First-principles data

At the PET-OMat-S (machine-learned potential) level, HfTaSi$_{2}$C$_{4}$ (space group P3m1, No. 156) shows a lowest optical-branch frequency at the BZ center (negative for an imaginary mode) of 47.56 1/cm.
According to rev-vdW-DF2, a neutral Ga vacancy (site 4 of 6) in Ga$_{6}$N$_{5}$Sb (space group Pm, No. 6) (24-atom cell) has a mean density of states in a window of roughly ±0.4 eV centred on E$_{F}$ of 0.300 states/eV per atom.
According to rMS-RPBEl, neutral Zr on the Zn site in Zr$_{5}$ZnSb$_{3}$ (space group P6$_{3}$/mcm, No. 193) (36-atom cell, from the pure elements) (remark: doubtful: it includes the strain energy of another functional's geometry) has a ΔE$_{f}$ of 2.76 eV.
According to G0W0+BSE, AlInV2O8 (space group C2/m) has an exciton binding energy (lowest direct state) of 1.343 eV, a first bright exciton energy E$_{X}$ of 4.627 eV and a refractive index at λ = 589 nm from the Bethe–Salpeter equation of 2.009.